compound & symmetry & case & functional & remark & result \\
\hline
Pd$_3$Au$_7$ & #12 & Pt on the Au site (site 3 of 4), dopant: Pt, 14.3% & AM05 & - & DOS within ~0.4 eV of E$_F$ 0.656 states/eV per atom \\
FePtCu$_2$ & #119 & neutral antisite Pt on the Cu sublattice (site 1 of 2), calculated in a cell of 32 atoms & r2SCAN+rVV10 & - & DOS within ~0.4 eV of E$_F$ 0.545 states/eV per atom; spin polarization near the Fermi level -51.64 %; maximum site-projected spin moment 3.344 μ_B \\
Sc$_3$Pd$_2$Ag & #123 & - & PBEsol & - & DOS within ~0.4 eV of E$_F$ 0.791 states/eV per atom \\
Y$_3$AlO & #166 & - & LDA & - & DOS within ~0.4 eV of E$_F$ 0.586 states/eV per atom \\
Nb$_6$CrGa$_2$ & #157 & - & PBEsol & - & DOS within ~0.4 eV of E$_F$ 0.810 states/eV per atom \\
Cr$_3$CAs & #63 & neutral C vacancy, calculated in a cell of 30 atoms & PBEsol & not the ground state & DOS within ~0.4 eV of E$_F$ 1.039 states/eV per atom; spin polarization near the Fermi level 3.23 %; net spin magnetic moment per cell 7.046 μ_B; maximum site-projected spin moment 0.743 μ_B \\
SrRuSi$_3$ & #107 & neutral antisite Si on the Ru sublattice, calculated in a cell of 25 atoms & v2-sregTM & - & DOS within ~0.4 eV of E$_F$ 0.393 states/eV per atom \\
ScPt6Al & P4/mmm & neutral Pt-on-Al antisite, 32-atom cell & HSE12 & - & DOS within ~0.4 eV of E$_F$ 0.560 states/eV per atom \\